{"formula": "monoclinic HfO2", "sg": "P21/c, monoclinic", "case": "vacancy-Mg pair (V_O–Mg_Hf), charge -1, spin 1/2, on the O site with 3 Hf at a mean 2.08 Å, about C1 symmetry, nucleus: O with 2 Hf at 1.98 to 2.07 Å and 1 Mg at 2.03 Å, 3.94 Å from the atom with the most spin", "xc": "r²SCAN on HSE06 geometries", "nuclear quadrupole coupling constant of ¹⁷O [MHz]": 0.68, "local spin population from Voronoi analysis [electrons]": 0.020}